First-principles data

| formula | system | theory | remark | result |
|---|---|---|---|---|
| gas-phase reaction cyclo[CH2CH2CH2CH2CHCH] → cyclo[CCHCH2CH2CH2CH] + H2 | - | r2SCAN-D4//PBE0-D3(BJ) | not checked against measurements | enthalpy of reaction at 298 K 289.5 kJ/mol |
| bimolecular gas-phase abstraction step NH2 + SiH3N(CH3)2 → NH3 + SiH2N(CH3)2 | - | r2SCAN-D4//ωB97X-D3(BJ) | - | ΔH_rxn at 298 K -77.4 kJ/mol |
| gas-phase reaction AlBrCl2 → AlBrCl + Cl | - | optB88-vdW//PBE0-D3(BJ) | not checked against measurements | enthalpy of reaction at 298 K 454.2 kJ/mol |
| gas-phase reaction Ti(OtBu)4 + HF → TiF(OtBu)3 + tBuOH | - | ωB97M(2)//PBE0-D3(BJ) | not checked against measurements | enthalpy of reaction at 298 K -37.3 kJ/mol |
| the gas-phase reaction Ru(EtCp)(dmpd) + NH3 → Ru(EtCp)(NH2) + Hdmpd | dmpd: 2,4-dimethylpentadienyl | r2SCAN-D4//PBE0-D3(BJ) | not checked against measurements | enthalpy of reaction at 298 K 211.1 kJ/mol |
| exchange reaction ZrF4(g) + AlH(CH3)2(g) → ZrHF3(g) + Al(CH3)2F(g) | - | r2SCAN-D4//ωB97X-D3(BJ) | not checked against measurements | ΔH_rxn at 298 K 28.3 kJ/mol |
| gas-phase reaction CHICO → CHI + CO | - | ωB97M-V//PBE0-D3(BJ) | not checked against measurements; a ground state's spin is unsure | enthalpy of reaction at 298 K 282.6 kJ/mol |
| gas-phase reaction CuI → Cu + I | - | rev-vdW-DF2//PBE0-D3(BJ) | not checked against measurements | enthalpy of reaction at 298 K 265.8 kJ/mol |
| the gas-phase reaction AlH3(N(CH3)3) → AlH2(N(CH3)3) + H | - | CCSD(T)//PBE0-D3(BJ) | not checked against measurements | enthalpy of reaction at 298 K 370.3 kJ/mol |
| the gas-phase abstraction Cu(iPr-amd) + H → Cu(CH3CH(CH2)NC(CH3)NCH(CH3)CH3) + H2 | iPr-amd: N,N'-diisopropylacetamidinate | ωB97M-V//ωB97X-D3(BJ) | this method missed its lab check on transition metals' reaction enthalpies | ΔH_rxn at 298 K -33.3 kJ/mol; ΔG_rxn (100 °C, 1 bar) -35.5 kJ/mol; ΔG_rxn (200 °C, 1 bar) -36.4 kJ/mol; ΔG_rxn (300 °C, 1 bar) -37.4 kJ/mol; ΔG_rxn (400 °C, 1 bar) -38.4 kJ/mol |
| gas-phase reaction HfCp2Cl2 + H2O → HfCp2Cl(OH) + HCl | - | ωB97M-V//PBE0-D3(BJ) | not checked against measurements | enthalpy of reaction at 298 K 45.2 kJ/mol; Δ_rG (298 K, 1 bar) 44 kJ/mol; Δ_rG (500 K, 1 bar) 43 kJ/mol; Δ_rG (700 K, 1 bar) 41 kJ/mol |
| exchange reaction Si(OCH3)4(g) + Al(CH3)3(g) → Si(CH3)(OCH3)3(g) + Al(CH3O)(CH3)2(g) | - | ωB97M-V//ωB97X-D3(BJ) | not checked against measurements | ΔH_rxn at 298 K -29.2 kJ/mol; ΔG_rxn (100 °C, 1 bar) -36.9 kJ/mol; ΔG_rxn (200 °C, 1 bar) -39.4 kJ/mol; ΔG_rxn (300 °C, 1 bar) -42.1 kJ/mol; ΔG_rxn (400 °C, 1 bar) -44.8 kJ/mol |
| gas-phase reaction Ta((CH3)3CN)(N(CH3)2)3 → Ta((CH3)3CN)(CH3NCH2)(N(CH3)2) + HN(CH3)2 | - | r2SCAN+rVV10//PBE0-D3(BJ) | not checked against measurements | enthalpy of reaction at 298 K 267.8 kJ/mol |
| gas-phase reaction HfCl4 + Si(O)(OSiH3)2 → Hf(OSiCl(OSiH3)2)Cl3 | second reactant: a molecular model of a silanone, which is an Si=O; surface modeled: silica | ωB97M-V//ωB97X-D3(BJ) | not checked against measurements | ΔH_rxn at 298 K -295.7 kJ/mol; ΔG_rxn (100 °C, 1 bar) -230.9 kJ/mol; ΔG_rxn (200 °C, 1 bar) -213.0 kJ/mol; ΔG_rxn (300 °C, 1 bar) -195.3 kJ/mol; ΔG_rxn (400 °C, 1 bar) -177.7 kJ/mol |
| gas-phase reaction AsI3 + NH3 → AsI2(NH2) + HI | - | CCSD(T)//PBE0-D3(BJ) | not checked against measurements | enthalpy of reaction at 298 K 61.7 kJ/mol |
| the gas-phase reaction MoO2Br2 + Si(OCH3)(OSiH3)3 → MoO2(CH3O)Br + SiBr(OSiH3)3 | second reactant: a molecular model of a methoxy group; surface modeled: silica | r2SCAN-D4//ωB97X-D3(BJ) | not checked against measurements | ΔH_rxn at 298 K 32.0 kJ/mol |
| the gas-phase oxidative addition Rh(acac)(CO) + NH3 → RhH(acac)(NH2)(CO) | acac: acetylacetonate | r2SCAN-D4//ωB97X-D3(BJ) | the same calculation in ωB97M-V missed its lab check on transition metals' reaction enthalpies; a species has a lower, rearranged form | ΔH_rxn at 298 K -63.0 kJ/mol |
| gas-phase reaction Al(CH3CH(CH3)O)(C2H5)2 → Al(C2H5)2 + CH3CH(CH3)O | - | r2SCAN-D4//PBE0-D3(BJ) | not checked against measurements | enthalpy of reaction at 298 K 462.7 kJ/mol |
| gas-phase reaction AsH2(SiMe3) → AsH + SiHMe3 | - | ωB97M(2)//PBE0-D3(BJ) | not checked against measurements | enthalpy of reaction at 298 K 188.2 kJ/mol |
| exchange reaction MoO2Br2(g) + BCl3(g) → MoO2BrCl(g) + BBrCl2(g) | - | PBE0-D3(BJ)//ωB97X-D3(BJ) | not checked against measurements | ΔH_rxn at 298 K 16.5 kJ/mol |
| gas-phase silylation Nb((CH3)3CN)(N(CH3)2)3 + Si2H6 → Nb((CH3)3CN)(N(CH3)2)2(SiH3) + SiH3N(CH3)2 | - | ωB97M-V//ωB97X-D3(BJ) | not checked against measurements | ΔH_rxn at 298 K 18.4 kJ/mol; ΔG_rxn (100 °C, 1 bar) 1.4 kJ/mol; ΔG_rxn (200 °C, 1 bar) -2.9 kJ/mol; ΔG_rxn (300 °C, 1 bar) -7.0 kJ/mol; ΔG_rxn (400 °C, 1 bar) -11.1 kJ/mol |
| gas-phase reaction MoO2(NMe2)2 → MoO2H(NMe2) + MeN=CH2 | - | ωB97M-V//PBE0-D3(BJ) | not checked against measurements | enthalpy of reaction at 298 K 161.3 kJ/mol; Δ_rG (298 K, 1 bar) 109 kJ/mol; Δ_rG (500 K, 1 bar) 72 kJ/mol; Δ_rG (700 K, 1 bar) 35 kJ/mol |
| the gas-phase reaction AlCp3 + H2O → AlCp2(OH) + CpH | - | PBE0-D3(BJ) | not checked against measurements | enthalpy of reaction at 298 K -67.4 kJ/mol; reaction entropy at a temperature of 298 K and a pressure of 1 bar 10 J/(mol K) |
| the gas-phase reaction CH2CHNCH2 → CH2CNCH2 + H | - | RPBE//PBE0-D3(BJ) | not checked against measurements | enthalpy of reaction at 298 K 360.6 kJ/mol |
| gas-phase reaction SiH2Cl2 → SiHCl + HCl | - | ωB97M-V//PBE0-D3(BJ) | not checked against measurements | enthalpy of reaction at 298 K 273.1 kJ/mol |
| gas-phase reaction SnCl3(NiPr2) → SnHCl3 + iPrN=CMe2 | - | ωB97M-V//PBE0-D3(BJ) | not checked against measurements | enthalpy of reaction at 298 K 78.1 kJ/mol; Δ_rG (298 K, 1 bar) 22 kJ/mol; Δ_rG (500 K, 1 bar) -18 kJ/mol; Δ_rG (700 K, 1 bar) -58 kJ/mol |
| Nb(CH3)3Cl2 + Si2H6 → Nb(SiH3)(CH3)3Cl + SiH3Cl (silylation, gas phase) | - | ωB97M-V//ωB97X-D3(BJ) | not checked against measurements | ΔH_rxn at 298 K 59.8 kJ/mol; ΔG_rxn (100 °C, 1 bar) 59.8 kJ/mol; ΔG_rxn (200 °C, 1 bar) 58.9 kJ/mol; ΔG_rxn (300 °C, 1 bar) 57.9 kJ/mol; ΔG_rxn (400 °C, 1 bar) 56.7 kJ/mol |
| RuF5 + Si2H6 → Ru(SiH3)F4 + SiH3F (silylation, gas phase) | - | PBE0-D3(BJ)//ωB97X-D3(BJ) | not checked against measurements; spin-contaminated; a species has a lower, rearranged form; a species is a high-lying doublet, not what would really form | ΔH_rxn at 298 K -220.4 kJ/mol |
| gas-phase oxidative addition Rh(EtCp)(CO) + NH3 → RhH(EtCp)(NH2)(CO) | - | PBE0-D3(BJ)//ωB97X-D3(BJ) | the same calculation in ωB97M-V missed its lab check on transition metals' reaction enthalpies | ΔH_rxn at 298 K -53.8 kJ/mol |
| gas-phase reaction SeBr2 + NH3 → SeBr(NH2) + HBr | - | ωB97M(2)//PBE0-D3(BJ) | not checked against measurements | enthalpy of reaction at 298 K 26.8 kJ/mol |
| exchange reaction ZrCl4(g) + BH3(g) → ZrHCl3(g) + BH2Cl(g) | - | r2SCAN-D4//ωB97X-D3(BJ) | not checked against measurements | ΔH_rxn at 298 K 103.7 kJ/mol |
| the gas-phase ligand exchange GeH4 + SiH2Cl2 → GeH3Cl + SiH3Cl | - | CCSD(T)//ωB97X-D3(BJ) | not checked against measurements | ΔH_rxn at 298 K 29.3 kJ/mol |